Computed values

At the r2SCAN meta-GGA level, an O atom (bonded to 2 In, 1 Ga and 1 Zn; 2.95 Å from the defect) at interstitial H (charge -1; as H on metal; nearest metals Zn at 1.6 Å, Zn at 1.8 Å, Ga at 2.6 Å, Zn at 2.7 Å and In at 3.2 Å) in non-crystalline InGaZnO4 (remark: not checked against measurements; a learned potential made the glass; usually not the lowest form at this charge; without the cell's charged background, about 0.2 eV higher per unit of positive charge; with the core hole its sign may differ) shows an O 1s BE shift (initial state only) vs. mean O BE of the defect-free film of -0.06 eV and a ΔE_B(O 1s, initial state) with respect to the same site in the defect-free cell of -0.03 eV.